Calculated properties

Al (aluminum) [Fm-3m], P–vacancy complex, P coordinated by 12 Al by r2SCAN meta-GGA (remark: rough, from a coarse k-mesh) → relaxation volume -3.6 Å3